Calculated properties

PtCuAl4 (C2/m), Pt_Al^× defect (next to 1 Cu and 3 Pt), 36-atom cell | DFT-r2SCAN | mean outward shift of the defect site's first shell of neighbours: 0.096 Å | largest shift of a host atom: 0.162 Å
Sr2AuAl (R3m), V_Sr^× defect (site 2 of 2), 52-atom cell | DFT-r2SCAN | mean outward shift of the defect site's first shell of neighbours: -0.029 Å | largest shift of a host atom: 0.119 Å
Mg2Sc2Au3Zn (P-4m2), Au_Zn^× defect, 32-atom cell | DFT-r2SCAN | mean outward shift of the defect site's first shell of neighbours: -0.010 Å | largest shift of a host atom: 0.064 Å
La3ScO6 (Amm2), V_La^× defect (site 2 of 2), 30-atom cell | DFT-r2SCAN | mean outward shift of the defect site's first shell of neighbours: 0.249 Å | largest shift of a host atom: 0.561 Å
Ba5Bi3O (Fmmm), neutral Ba vacancy (12-fold site), 36-atom cell | DFT-r2SCAN | mean outward shift of the defect site's first shell of neighbours: 0.520 Å | largest shift of a host atom: 0.521 Å
Sr2Au4AgZn3 (P-4m2), V_Zn^× defect (4-fold site), 30-atom cell | DFT-r2SCAN | mean outward shift of the defect site's first shell of neighbours: 0.166 Å | largest shift of a host atom: 0.213 Å
CrFeCo2 (I-4m2), V_Co^× defect (site 2 of 2), 32-atom cell | DFT-PBEsol (remark: doubtful) | mean outward shift of the defect site's first shell of neighbours: -0.031 Å | largest shift of a host atom: 0.057 Å
Ti2Rh5Si (Pbam), Rh_Si^× defect, 32-atom cell | DFT-r2SCAN | mean outward shift of the defect site's first shell of neighbours: 0.011 Å | largest shift of a host atom: 0.205 Å
Cd2Zn3S3Se2 (Cm), V_S^× defect (next to 1 Cd and 3 Zn), 30-atom cell | DFT-r2SCAN | mean outward shift of the defect site's first shell of neighbours: 0.018 Å | largest shift of a host atom: 0.777 Å
InGaAl5P7 (R3m), P_Al^× defect (site 3 of 5), 42-atom cell | DFT-PBEsol | mean outward shift of the defect site's first shell of neighbours: 0.011 Å | largest shift of a host atom: 0.049 Å
ordered AgBr0.75I0.25 (I-42m), V_Ag^× defect, 32-atom cell | DFT-r2SCAN | mean outward shift of the defect site's first shell of neighbours: -0.113 Å | largest shift of a host atom: 0.299 Å